Calculated properties

With DFT-r2SCAN, we obtain for Cd$_{3}$Hg$_{2}$S$_{4}$Se in R3m a formation energy of -0.57 eV/atom.
Calculations on LaY3Rh4 in Cm with MACE-MPA-0 (machine-learned potential) yield a formation energy of -0.78 eV/atom.
With DFT-PBEsol, we obtain for V3Mo5 in P4/mmm a density of states within about 0.2 eV of the Fermi level of 0.564 states/eV per atom, a shear modulus (Hill average) of 96.41 GPa, a Young's modulus (Hill average) of 256.5 GPa, an elastic constant C11 of 446.8 GPa, an elastic constant C12 of 152.4 GPa and an elastic constant C13 of 155.8 GPa.
With DFT-PBEsol, we obtain for CuAu-ordered Ga$_{2}$AsP a highest zone-centre vibration of the computed cell of 344.2 cm⁻¹ and an energy of mixing from GaP and GaAs in the F-43m structure of 7.898 meV/atom.
Calculations on Ag$_{2}$Pt$_{3}$Zn in P4/mmm with PET-OMat-S (machine-learned potential) yield a volume of 15.9 Å³/atom.
With PET-MAD-S 1.6 (machine-learned potential), we obtain for Na$_{2}$InGaTe$_{4}$ in I$\bar{4}$2m (remark: without LO-TO splitting) a highest zone-center phonon frequency of 214 cm-1.
Calculations on HfGeSe$_{4}$ in I4$_{1}$/a (+1.2% [100] uniaxial strain) with DFT-r2SCAN yield a density of states within about 0.4 eV of the Fermi level of 0.239 states/eV per atom, an energy relative to the unstrained cell of 1.074 meV/atom and a uniaxial stress, positive in tension of 1.226 GPa.
Calculations on ZnPSeS$_{2}$ in C2/m with PET-OMAD-S+D3(BJ) (machine-learned potential) yield a lowest optical phonon at the zone centre (negative if imaginary) of 43.79 cm⁻¹.
Calculations on CrB-type TaB (uniaxial ε_[001] = +1.5%, ε$_{⊥}$ = 0) with CHGNet 0.3.0 (machine-learned potential) yield a lowest optical phonon at the zone centre (negative if imaginary) of 87.83 cm⁻¹.
With DFT-PBEsol, we obtain for Fr$_{2}$LiScBr$_{2}$Cl$_{4}$ in I4/mmm a lowest optical phonon at the zone centre (negative if imaginary) of 33.41 cm⁻¹, a mean electronic relative permittivity of 3.470, a long-wavelength refractive index (mean over directions) of 1.863 and a birefringence (extraordinary less ordinary index) of 0.022.
Calculations on InTlSe2 in R3m with DFT (LDA) yield a density of states within about 0.2 eV of the Fermi level of 0.225 states/eV per atom and a mean Fermi velocity of 6.721 10⁵ m/s.
With DFT-PBEsol, we obtain for NaBZrO4 in I-4 an elastic Debye temperature of 396.6 K.
With PET-OMat-S+D3(BJ) (machine-learned potential), we obtain for MgZnAsI in R$\bar{3}$m a lowest optical phonon at the zone centre (negative if imaginary) of 29.05 cm⁻¹.
With DFT-r2SCAN, we obtain for MgCd$_{3}$O$_{4}$ in P$\bar{4}$3m (+1.5% [110] uniaxial strain) (remark: without LO-TO splitting) a highest zone-center phonon frequency of 503 cm-1.
With r2SCAN+D3(BJ)-ATM, we obtain for ZnBiCl in Cmcm a volume of 28.2 Å³/atom.
With DFT-r2SCAN, we obtain for LaMn2Ga2 in I4/mmm (remark: not the ground state) a net magnetic moment of 1.49 μB/atom.
With DFT-HSE06, we obtain for Co2SiGe2 in P-3m1 (remark: without LO-TO splitting) a highest zone-center phonon frequency of 325 cm-1.
With DFT-PBEsol, we obtain for SrCaLa$_{4}$In$_{2}$N$_{2}$ in I4/mmm (+1.2% [110] uniaxial strain) (remark: without LO-TO splitting) a highest zone-center phonon frequency of 369 cm-1.
Calculations on ZrScAg$_{8}$ in P4/m with DFT-PBEsol yield a bulk modulus of 121 GPa.
With MACE-MPA-0 (machine-learned potential), we obtain for Ag$_{2}$Zn in I4/mmm (-1.2% isotropic strain within the (100) plane) a volume of 16.6 Å³/atom.
Calculations on HgZn4Se2Te3 in R3m with DFT-HSE06 yield a calculated smallest direct gap of 0.640 eV.
Calculations on BaMgOPo in P6$_{3}$mc with DFT-r2SCAN yield a lowest optical phonon at the zone centre (negative if imaginary) of 38.44 cm⁻¹, a mean electronic relative permittivity of 4.972 and a long-wavelength refractive index (mean over directions) of 2.230.
With r2SCAN-L, we obtain for Mg$_{2}$NbAu$_{3}$ in P4/mmm a volume of 17.6 Å³/atom.
Calculations on Al5P2As3 in I-4m2 with DFT-PBEsol yield a static dielectric constant of 11.1.
With RPA@r2SCAN, we obtain for Li2PbF6 in P-31m a formation energy of -2.53 eV/atom.
With DFT-PBEsol, we obtain for SrCu$_{2}$F$_{6}$ in P$\bar{3}$1m (same cell size and shape as SrNi$_{2}$F$_{6}$) a largest spin moment on one atom of 0.744 μB.
Calculations on Cu$_{5}$InP in P4/mmm with DFT-r2SCAN yield a resistivity from phonons at 300 K (in the basal plane) of 9.537 μΩ cm, a resistivity from phonons at 300 K (along c) of 11.58 μΩ cm, an electron-phonon coupling constant λ of 0.311 and an electrons' mean free path at 300 K of 12.67 nm.
With WC, we obtain for MgCdSeTe in R3m (at 2 GPa) a volume of 28.9 Å³/atom.
Calculations on Ca$_{4}$H$_{6}$BrCl in C2/m (+1.5% isotropic strain within the (010) plane) with DFT-r2SCAN yield an energy relative to the unstrained cell of 1.717 meV/atom and a mean in-plane stress, positive in tension of 1.218 GPa.
Calculations on BeGeP$_{2}$ in I$\bar{4}$2d with DFT (LDA) yield a volume of 17.0 Å³/atom.
With SevenNet-0 (machine-learned potential), we obtain for Na3TaSeS3 in Cm a bulk modulus of 21 GPa.
Calculations on V$_{2}$Rh$_{3}$ in Immm (at 12 GPa) with DFT-r2SCAN yield a lattice constant a of 2.685 Å, a lattice constant b of 3.523 Å, a lattice constant c of 13.70 Å, a density of 10.52 g/cm³ and a mean distance to the nearest neighbour of 2.552 Å.